Calculated properties

Cu2ZnSi0.25Ge0.75Te4 (No. 121), randomly mixed alloy by r2SCAN+rVV10 → ⟨d_NN(Si–Te)⟩ 2.56 Å, ⟨d_NN(Ge–Te)⟩ 2.63 Å
Hf0.5Mg0.5Rh (No. 221), randomly mixed alloy by r2SCAN → ⟨d_NN(Hf–Rh)⟩ 2.74 Å, ⟨d_NN(Mg–Rh)⟩ 2.76 Å
MoIr0.5Rh0.5 (No. 51), randomly mixed alloy by r2SCAN → ⟨d_NN(Mo–Ir)⟩ 2.74 Å, ⟨d_NN(Mo–Rh)⟩ 2.74 Å, mean nearest-neighbour Ir–Ir distance 2.77 Å, ⟨d_NN(Ir–Rh)⟩ 2.76 Å, mean nearest-neighbour Rh–Rh distance 2.75 Å
LaCu0.5Rh1.5Si2 (No. 139), randomly mixed alloy by r2SCAN → ⟨d_NN(Cu–Si)⟩ 2.42 Å, ⟨d_NN(Rh–Si)⟩ 2.42 Å